SrCuGe in P-6m2 by r2SCAN meta-GGA -> average Bader charge of Sr 1.39 e, average Bader charge of Cu -0.45 e, average Bader charge of Ge -0.94 e